{"formula": "cubic dimagnesium silicide", "sg": "Fm-3m", "case": "+0.8% axial strain in the [111] direction", "xc": "DFT-PBEsol", "energy relative to the unstrained structure [meV per atom]": 0.382, "uniaxial stress (+ tensile, − compressive) [GPa]": 0.860}
{"formula": "tetragonal GaKS4Sn", "sg": "I-4", "xc": "DFT-PBEsol", "average volume per atom [Å³ per atom]": 27.8}
{"formula": "orthorhombic CH4N2Te", "sg": "Pnma", "xc": "PBE0", "calculated band-gap energy [eV]": 4.30}
{"formula": "tetragonal C2LuNi", "sg": "P4/nmm", "xc": "DFT-PBEsol", "bulk modulus K [GPa]": 196}
{"formula": "cubic F6ScW", "sg": "Fm-3m", "xc": "DFT-PBEsol", "bulk modulus K [GPa]": 105}
{"formula": "Pd2CdIn5", "sg": "Amm2", "case": "at 3 GPa", "xc": "PET-OMAD-S (machine-learned potential)", "average volume per atom [Å³ per atom]": 19.9}
{"formula": "ZnGa2GeO6", "sg": "P-3m1", "xc": "rev-vdW-DF2", "lattice parameter along the a axis [angstrom]": 3.054, "c-axis length [angstrom]": 14.03, "crystallographic density Dx [g/cc]": 5.472, "average nearest-neighbor distance [angstrom]": 1.903}
{"formula": "rhombohedral BiHf2KO6", "sg": "R3", "xc": "DFT-PBEsol", "strong optical absorption onset E_onset at 10 μm⁻¹ [eV]": 3.837, "589 nm reflectivity [%]": 16.41, "refractive index at a wavelength of 589 nm": 2.362, "k (589 nm)": 0.000, "refractive index at a wavelength of 193 nm": 1.996, "k (193 nm)": 1.798}
{"formula": "monoclinic ordered Hf2.5Zr0.5S", "sg": "C2", "xc": "optB88-vdW", "calculated band-gap energy [eV]": 0.00}
{"formula": "orthorhombic HgSeSnTe", "sg": "Amm2", "xc": "rVV10", "remark": "doubtful", "avg. Fermi velocity vF [10⁵ m/s]": 8.376}
{"formula": "triclinic C28H12F4N4O2S2", "sg": "P-1", "case": "at 3 GPa", "xc": "HSE06+D3(BJ)", "calculated minimum direct band gap [eV]": 0.802}
{"formula": "cubic Cr5Mn3", "sg": "Im-3m", "xc": "RPA@PBEsol", "remark": "doubtful: it includes the strain energy of another functional's geometry", "heat of formation [eV atom⁻¹]": 0.04}
{"formula": "triclinic F6FeGe2", "sg": "P-1", "case": "(001)-plane biaxial strain: -1%", "xc": "DFT-HSE06", "maximum local spin moment [μ_B]": 3.740}
{"formula": "hexagonal Al2CGa", "sg": "P6_3/mmc", "xc": "DFT-PBEsol", "bulk modulus K [GPa]": 111}
{"formula": "monoclinic CoPdRhY4", "sg": "P2/m", "xc": "vdW-DF-cx", "calculated band-gap energy [eV]": 0.00}
{"formula": "Ba2WCuO6", "sg": "I4/mmm", "case": "+2% biaxial strain in the (001) plane, other dimensions held", "xc": "DFT-r2SCAN", "average nearest-neighbor distance [angstrom]": 2.133, "min. Cu–1NN distance [angstrom]": 2.050, "d_max from Cu to its first coordination shell [angstrom]": 2.050}